1. monoclinic Ba₂Ca(BO₃)₂ [C2/m, #12]: r2SCAN meta-GGA elastic tensor component C46 9.1 GPa
2. orthorhombic Hf₄PtN₂ [Cmcm, #63]: r2SCAN meta-GGA heat of formation -1.49 eV atom⁻¹
3. Y2Ni4PdGa3 [P-4m2]: r2SCAN meta-GGA unscreened free-electron (Drude) plasma energy 4.07 eV, smallest principal value of unscreened ħω_p 3.14 eV, ħω of the lowest plasmon 14.27 eV, Q_LSP (−ε′/ε″) at 633 nm 0.34, solar-weighted absorptance of an optically thick sample 36 %, visible light transmittance of a 10 nm film 27 %
4. monoclinic Tl₅CmS₄ [C2/m, #12]: HSE06 hybrid DFT calculated E_gap 0.92 eV
5. TiIrZnAl [F-43m]: r2SCAN meta-GGA calculated lowest direct bandgap including spin-orbit interaction 1.00 eV
6. orthorhombic Ba₄InO₂ [Ima2, #46]: r²SCAN+rVV10 number of electrons in occupied 5p states per Ba atom 5.9, barium 5p band centre (filled states only, Fermi level at zero) -13.95 eV, number of electrons in occupied 5s states per In atom 1.7, indium 5s band centre (filled states only, Fermi level at zero) -4.72 eV, number of electrons in occupied 5p states per In atom 3.3, indium 5p band centre (filled states only, Fermi level at zero) -0.59 eV
7. CsCdPbAs2 [C2/m]: r²SCAN+rVV10 average Bader volume per Cs atom 35.3 Å³, average Bader volume per Cd atom 22.6 Å³, average Bader volume per Pb atom 32.5 Å³, average Bader volume per As atom 31.5 Å³
8. Ti3InO [Pm-3m]: r2SCAN meta-GGA elastic tensor component C11 252 GPa, elastic tensor component C12 81.4 GPa, elastic tensor component C44 81.5 GPa
9. hexagonal Y₃Rh₉In₃Si₂ [P-62m, #189]: r2SCAN meta-GGA C_abs/V of a small sphere in water (400–700 nm) 17 μm²/μm³, C_abs/V of a small sphere in water (700–1350 nm) 4.9 μm²/μm³
10. Fe2IrGe [F-43m]: r2SCAN meta-GGA (remark: metallic, and in good metals electrons carry most of the heat) Pugh ratio (K/G) 3.86, speed of longitudinal sound waves 4.77 km/s, transverse acoustic velocity 2.09 km/s, v_m 2.36 km/s, Debye characteristic temperature 300 K, κ_min 0.91 W m⁻¹ K⁻¹
11. orthorhombic ordered AuBr₀.₂₅Cl₀.₇₅ [Cmm2, #35]: r²SCAN+rVV10 hole DOS effective mass 1.2 mₑ, hole effective density of states (Nv) at room temperature 3.4e+19 cm⁻³, splitting of the top two valence bands 0.07 eV
12. hexagonal Dy₂Ni₁₂As₇ [P-6, #174]: r2SCAN meta-GGA NN Ni–As separation 2.25 angstrom, NN Dy–As separation 2.95 angstrom